CaRh4B4 (calcium rhodium boride) (space group P4_2/n) was studied in r2SCAN meta-GGA, where its absorption cross section per particle volume (C_abs/V) for a small sphere immersed in water, 400 to 700 nm equals 13 μm²/μm³ and its absorption cross section per particle volume (C_abs/V) for a small sphere immersed in water, 700 to 1350 nm equals 4.5 μm²/μm³.
Ba6AsSe2Br3 (space group C2/m) was studied in r2SCAN+rVV10, where its Se 4p PDOS per atom integrated over occupied states equals 5.4, its barycentre of the filled part of the Se 4p band referenced to the Fermi energy equals -3.88 eV, its Br 4p PDOS per atom integrated over occupied states equals 5.8 and its barycentre of the filled part of the Br 4p band referenced to the Fermi energy equals -6.22 eV.
Within r2SCAN meta-GGA, the Sc-Cu-Zn compound Sc3Cu2Zn (space group P-3m1) is found to have an average net Bader charge per Sc atom of 1.48 e, an average net Bader charge per Cu atom of -1.53 e and an average net Bader charge per Zn atom of -1.39 e.
Ba2SrAs (barium strontium arsenide) (space group R3m) was studied in r2SCAN+rVV10, where its μ_0M equals 0.053 T and its spin polarisation at the Fermi level equals 81 %.